Q: What does r2SCAN with HSE06 band edges give for substitutional Ga on the Hf site (Ga_{Hf}) in hafnon (HfO4Si) (remark: a charge may not be stable; the host's gap may be too narrow; this method missed its lab check)?
A: The triple acceptor level (2−/3−) above E_v is 6.28 eV and the triple acceptor level (2−/3−) below E_c is 0.96 eV.

Task: estimate the r2SCAN with HSE06 band edges result for the Ag interstitial (Ag_{i}) in rock-salt MgO (remark: a lower state may be missing; less sure for a partly filled d or f shell; the host's gap may be too narrow).
Answer: donor level (+/0) above E_v 5.65 eV, donor level (+/0) below E_c 0.89 eV, acceptor level (0/−) above E_v 6.30 eV and acceptor level (0/−) below E_c 0.24 eV

Q: What does dielectric-dependent range-separated hybrid r2SCAN give for Si_Se point defect in suspended monolayer 1T-PtSe2 (remark: such values missed their lab check)?
A: The donor level (+/0) above E_v is 0.31 eV, the donor level (+/0) below E_c is 2.16 eV, the defect level ε(+1/0) with respect to the vacuum level is -6.13 eV, the acceptor level (0/−) above E_v is 1.96 eV, the acceptor level (0/−) below E_c is 0.52 eV and the defect level ε(0/-1) with respect to the vacuum level is -4.49 eV.

Task: estimate the DD-RSH-CAM result for a bismuth atom occupying an aluminum lattice site in α-Al₂O₃ (space group R3̄c) (remark: spin-orbit coupling matters here, and is left out; a charge may not be stable; the host's gap may be too wide).
Answer: double acceptor level (−/2−) above E_v 8.50 eV, double acceptor level (−/2−) below E_c 1.48 eV, transition level (2−/4−) above E_v 9.81 eV and transition level (2−/4−) below E_c 0.17 eV

Task: estimate the HSE result for interstitial Ti in 4H-SiC (space group P63mc) (net spin 1 μB at charge +3 and 2 μB at charge +2).
Answer: triple donor level (3+/2+) above E_v 0.75 eV and triple donor level (3+/2+) below E_c 2.39 eV

Task: estimate the DD-RSH-CAM result for substitutional As on the O site (As_{O}) in monoclinic HfO2 (space group P21/c, #14) (4e site, 3 Hf + 1 O neighbors, mean distance 2.19 Å) (remark: this method missed its lab check).
Answer: transition level (3+/+) above E_v 3.43 eV, transition level (3+/+) below E_c 3.35 eV, transition level (+/−) above E_v 4.26 eV and transition level (+/−) below E_c 2.52 eV

Task: estimate the dielectric-dependent range-separated hybrid r2SCAN result for the Ni adatom defect in free-standing monolayer phosphorene (remark: the same atoms are lower as another defect; such values missed their lab check).
Answer: acceptor level (0/−) above E_v 2.34 eV, acceptor level (0/−) below E_c -0.19 eV and defect level ε(0/-1) with respect to the vacuum level -3.42 eV

Q: What does r²SCAN give for Nb on Zr's site in monoclinic ZrO2 (space group P21/c) (in its lowest form at each charge) (remark: not checked against measurements)?
A: The donor level (+/0) above E_v is 3.22 eV, the shift per unit pressure of the (+1/0) defect level measured from the valence band edge, E_T − E_V is 19 meV/GPa and the pressure coefficient of the depth of the (+1/0) charge transition level below the conduction band edge is -18 meV/GPa.

Task: estimate the G0W0 from r2SCAN + r2SCAN relaxation energies result for substitutional Cu on the Y site (Cu_{Y}) in Al3N4Y (space group Cm, #8) (atomically ordered alloy) (remark: less sure for a partly filled d or f shell; the host's gap may be too narrow; not converged with the cell's size; not checked against measurements).
Answer: double acceptor level (−/2−) above E_v 3.15 eV

Q: What does PBEsol on r2SCAN geometries give for an extra Sn atom in amorphous SiOₓ with x = 1.5 (lowest-energy site per supercell, averaged over supercells) (remark: not checked against measurements; the glass is a bond-switching model; charge or spin leaves the guest in some cells)?
A: The donor level (+/0) above E_v is 1.11 eV.

Q: What does HSE give for palladium adatom on a free-standing trigonal-prismatic (2H) MoSe2 monolayer (remark: the defect holds the carrier little better than the perfect sheet does; such values missed their lab check)?
A: The acceptor level (0/−) above E_v is 2.21 eV, the acceptor level (0/−) below E_c is -0.23 eV and the defect level ε(0/-1) with respect to the vacuum level is -3.52 eV.

Q: What does r2SCAN with HSE06 band edges give for the As interstitial (As_{i}) in rutile F2Mg (remark: a lower state may be missing; the host's gap may be too narrow)?
A: The donor level (+/0) above E_v is 6.28 eV, the donor level (+/0) below E_c is 3.19 eV, the acceptor level (0/−) above E_v is 6.88 eV, the acceptor level (0/−) below E_c is 2.59 eV, the double acceptor level (−/2−) above E_v is 7.83 eV and the double acceptor level (−/2−) below E_c is 1.63 eV.

Task: estimate the r2SCAN with HSE06 band edges result for interstitial Ni in B4C (space group Cm) (remark: a lower state may be missing; less sure for a partly filled d or f shell; the host's gap may be too narrow).
Answer: donor level (+/0) above E_v 1.09 eV and donor level (+/0) below E_c 2.71 eV

Q: What does r2SCAN with HSE06 band edges + a hydrogenic model with r2SCAN's band mass give for the Li interstitial (Li_{i}) in wurtzite OZn (remark: a lower state may be missing; the host's gap may be too narrow)?
A: The donor level (+/0) above E_v is 2.51 eV and the donor level (+/0) below E_c is 0.03 eV.
As measured, OZn (P63mc) has a defect level below the conduction band of 0.05 eV (for Li, donor, interstitial).

Q: What does G0W0 from r2SCAN + r2SCAN relaxation energies give for K on Ga's site in zinc-blende GaAs (space group F-43m) (remark: not converged with the cell's size; spin-orbit coupling matters here, and is left out; not checked against measurements)?
A: The acceptor level (0/−) above E_v is 0.60 eV.

Q: What does HSE give for substitutional Gd on the Si site (Gd_{Si}) in α-quartz O2Si (remark: the host's gap may be too narrow; not checked against measurements; 4f levels left out)?
A: The transition level (+/−) above E_v is 1.73 eV and the transition level (+/−) below E_c is 6.09 eV.

Task: estimate the r2SCAN with HSE06 band edges result for the Cl interstitial (Cl_{i}) in c-BN (remark: a lower state may be missing; the host's gap may be too narrow).
Answer: donor level (+/0) above E_v 3.49 eV and donor level (+/0) below E_c 2.30 eV

Q: What does r2SCAN with HSE06 band edges give for interstitial Mn in Si2ON2 (space group Cmc21) (remark: a lower state may be missing; less sure for a partly filled d or f shell; a charge may not be stable; the host's gap may be too narrow)?
A: The double acceptor level (−/2−) above E_v is 6.02 eV and the double acceptor level (−/2−) below E_c is 0.60 eV.

Q: What does dielectric-dependent range-separated hybrid r2SCAN give for Ga substitutional at the W site of freestanding single-layer 2H-WSe2 (remark: such values missed their lab check)?
A: The double acceptor level (−/2−) above E_v is 2.26 eV, the double acceptor level (−/2−) below E_c is 0.32 eV and the defect level ε(-1/-2) with respect to the vacuum level is -3.51 eV.

Q: What does r2SCAN with HSE06 band edges give for the H interstitial (H_{i}) in wurtzite BeO (remark: the host's gap may be too narrow)?
A: The transition level (+/−) above E_v is 5.54 eV and the transition level (+/−) below E_c is 4.03 eV.

Q: What does dielectric-dependent range-separated hybrid r2SCAN give for Ru_Pt point defect in suspended monolayer 1T-PtS2 (remark: the defect holds the carrier little better than the perfect sheet does; such values missed their lab check)?
A: The double acceptor level (−/2−) above E_v is 3.28 eV, the double acceptor level (−/2−) below E_c is -0.12 eV and the defect level ε(-1/-2) with respect to the vacuum level is -3.98 eV.

Task: estimate the r²SCAN result for Ni interstitial in hydrogenated amorphous silicon nitride (a-SiN:H, 20 at.% H) (lowest-energy site per supercell, averaged over supercells) (remark: not checked against measurements; the glass is a bond-switching model).
Answer: donor level (+/0) above E_v 1.68 eV

Q: What does DD-RSH-CAM give for substitutional F on the O site (F_{O}) in HfO4Zr (space group Cmmm, #65) (site 4g, first coordination shell of 1 Hf and 2 Zr, d_avg = 2.10 Å) (remark: a lower state may be missing; this method missed its lab check)?
A: The donor level (+/0) above E_v is 5.88 eV and the donor level (+/0) below E_c is 0.58 eV.

Task: estimate the DD-RSH-CAM result for substitutional Gd on the Ti site (Gd_{Ti}) in anatase O2Ti (remark: this method missed its lab check; 4f levels left out).
Answer: acceptor level (0/−) above E_v 1.82 eV and acceptor level (0/−) below E_c 2.84 eV

Q: What does DD-RSH-CAM give for substitutional P on the W site (P_{W}) in 2H-S2W (remark: this method missed its lab check)?
A: The acceptor level (0/−) above E_v is 0.35 eV and the acceptor level (0/−) below E_c is 1.27 eV.

Task: estimate the HSE06 (relaxed in HSE06) result for O_i in low-density a-InGaZnO4 (ρ = 5.24 g/cm³) (peroxide-type site, coordination in charge state 0: O_a (Ga 1.89 Å, Zn 2.11 Å), O_b (Ga 1.93 Å, Zn 2.18 Å)) (remark: a learned potential made the glass; not checked against measurements, and a related check on crystals missed; one site in one model).
Answer: transition level (0/2−) above E_v 1.41 eV

Task: estimate the DD-RSH-CAM result for interstitial N in ceria (CeO2) (space group Fm-3m) (remark: a lower state may be missing; r2SCAN misplaces the host's 4f levels; the carriers may be the host's own; a charge may not be stable; this method missed its lab check).
Answer: transition level (−/3−) above E_v 4.58 eV and transition level (−/3−) below E_c 0.55 eV

Q: What does HISS give for substitutional Os on the Ga site (Os_{Ga}) in wurtzite GaN (space group P63mc, #186) (M_tot = 1 μ_B at q = +2, M_tot = 0 μ_B at q = +1) (remark: this method missed its lab check)?
A: The double donor level (2+/+) above E_v is 1.23 eV and the double donor level (2+/+) below E_c is 2.83 eV.

Q: What does HSE give for substitutional As on the Nb site (As_{Nb}) in ferroelectric LiNbO3 (space group R3c, #161) (remark: the carriers may be the host's own; a charge may not be stable; the host's gap is unsure)?
A: The transition level (4+/2+) above E_v is 1.41 eV, the transition level (4+/2+) below E_c is 3.82 eV, the transition level (2+/0) above E_v is 1.43 eV and the transition level (2+/0) below E_c is 3.80 eV.

Task: estimate the HSE result for interstitial Si in alpha-AlF3 (space group R-3c) (remark: a lower state may be missing; the host's gap may be too narrow; this method missed its lab check).
Answer: transition level (2+/0) above E_v 6.32 eV, transition level (2+/0) below E_c 4.21 eV, acceptor level (0/−) above E_v 8.68 eV, acceptor level (0/−) below E_c 1.85 eV, double acceptor level (−/2−) above E_v 9.48 eV and double acceptor level (−/2−) below E_c 1.05 eV

Task: estimate the rev-vdW-DF2 result for nitrogen adatom on a free-standing trigonal-prismatic (2H) MoTe2 monolayer (remark: the same atoms are lower as another defect; such values missed their lab check).
Answer: acceptor level (0/−) above E_v 0.89 eV, acceptor level (0/−) below E_c 0.22 eV and defect level ε(0/-1) with respect to the vacuum level -4.19 eV

Q: What does HSE give for Se_Zr point defect in suspended monolayer 1T-ZrSe2 (remark: such values missed their lab check)?
A: The transition level (0/2−) above E_v is 1.29 eV, the transition level (0/2−) below E_c is -0.08 eV and the defect level ε(0/-2) with respect to the vacuum level is -4.89 eV.